HSE06 gives Sc on Ga's site next to a vacancy of N in wurtzite GaN in P63mc (charge +2, spin 1/2, about Cs symmetry, nucleus: Ga with 4 N at 1.92 to 1.98 Å, 6.35 Å from the atom with the most spin, mean of 2 alike) (remark: rough, as it's sensitive to the k-mesh; the isotropic part lacks core polarization) an A_iso(⁶⁹Ga) of 19.6 MHz and a ⁶⁹Ga anisotropic hyperfine parameter b (A∥ = a + 2b) of 1.40 MHz. r2SCAN on HSE06 geometries predicts that an Ag-for-Ga substitution (AgGa) in β-Ga2O3 (charge -1, spin 1/2, on the Ga site with 6 O at a mean 2.00 Å, about C1 symmetry, nucleus: Ga with 4 O at 1.81 to 1.87 Å, 3.29 Å from the atom with the most spin) (remark: the isotropic part lacks core polarization; in a test radical the isotropic part was over 25% off the all-electron value) has an A_iso(⁶⁹Ga) of -14.3 MHz and a ⁶⁹Ga anisotropic hyperfine parameter b (A∥ = a + 2b) of 1.34 MHz.